First-principles data

Formula; System; Theory; Remark; Isotropic component of the boron-11 hyperfine interaction [MHz]; Dipolar hyperfine coupling T of ¹¹B (A∥ = a_iso + 2T) [MHz]
h-boron nitride; Mg on the B site (Mg_B), at the measured lattice, charge +1, spin 1, about C3v symmetry, nucleus: B with 3 N at 1.43 to 1.45 Å, 1.43 Å from the atom with the most spin, mean of 6 alike; r²SCAN on HSE06 geometries; in a test radical the isotropic part was over 25% off the all-electron value; -7.25; 2.15